DFT results

Q: What does WC give for NiAs-type magnesium telluride?
A: The bulk modulus is 50 GPa.

Task: estimate the MACE-MPA-0 (machine-learned potential) result for tetragonal CoIrGe₄ (#123).
Answer: bulk modulus 129 GPa